First-principles data

Hf4Ir4BiSb3 (space group P-43m) by PBEsol → bulk modulus K 165 GPa
TiTa2W3N6 (space group P3m1) by PBEsol → bulk modulus K 366 GPa